Calculations on the Σ9 (110)/(-7-78)[1-10] asymmetric tilt grain boundary in bcc Mo with PBEsol (remark: not checked against measurements) yield an ideal work of separation of 4.27 J m-2.
With RPBE, we obtain for the Σ53 (950)[001] symmetric tilt grain boundary in bcc W (remark: not checked against measurements) an ideal work of separation of 4.37 J m-2.
With PBEsol, we obtain for the Σ3 (11-1)/(-1-15)[1-10] asymmetric tilt grain boundary in fcc Cu (remark: not checked against measurements; a lower structure may exist) an ideal work of separation of 2.86 J m-2.
With PBEsol, we obtain for the Σ11 [1-10] (441)_1/(-2-25)_2 asymmetric tilt boundary in an fcc Ir bicrystal (remark: not checked against measurements) an ideal work of separation of 4.95 J m-2.